DFT results

Mo₄Fe₄AlSi₃ in Pm by r²SCAN → heat of formation -0.2 eV atom⁻¹
Mo₅NiP₂ in P1, NM calculation by r²SCAN+rVV10 → heat of formation -0.4 eV atom⁻¹
Mn2GeWO6 in R3 by r²SCAN+U → heat of formation -1.9 eV atom⁻¹
LaPdCu₂ in Cmcm by r²SCAN+rVV10 → heat of formation -0.4 eV atom⁻¹
GaZrO4 in P-1 by r²SCAN → heat of formation -2.6 eV atom⁻¹
Ir₂O₃F in P1̄ by r²SCAN → heat of formation -1.0 eV atom⁻¹
Li6Ni3Fe5CrO15 in P-1 by HSE → heat of formation -1.9 eV atom⁻¹
Bi₆IrO₁₂ in R3̄ by HSE → heat of formation -0.9 eV atom⁻¹
Zn₄Te₃Se in P4̄3m by r²SCAN → heat of formation -0.6 eV atom⁻¹
Fe₉S₈ in Fm3̄m by r²SCAN → heat of formation -0.5 eV atom⁻¹
ThCuAsSe in P2₁/c by r²SCAN → heat of formation -1.2 eV atom⁻¹
Fe₅AlMo₂O₁₂ in R3 by r²SCAN+U → heat of formation -1.9 eV atom⁻¹
K₇Mg₃Os₂Ta₂O₁₂F₉ in P4/nmm by r²SCAN+rVV10 → heat of formation -2.8 eV atom⁻¹
BaMg₂Te₃ in C2/m by r²SCAN → heat of formation -1.3 eV atom⁻¹
C15 CaIr₂ by r²SCAN → heat of formation -0.5 eV atom⁻¹
LaMn₃AlN₄ in C2/m by r²SCAN → heat of formation -1.0 eV atom⁻¹